DFT results

DFT (r2SCAN) run on ZrSiO₄ in I4₁/amd, tetragonal, Cu at the Zr position finished: Cu–O nearest-neighbour bond length for charge +1 = 1.95 Å, distance of the Cu atom from the lattice site, charge +1 = 0.43 Å, Cu–O nearest-neighbour bond length for charge -1 = 2.02 Å, distance of the Cu atom from the lattice site, charge -1 = 0.37 Å, Cu–O nearest-neighbour bond length for charge -2 = 2.05 Å, distance of the Cu atom from the lattice site, charge -2 = 0.13 Å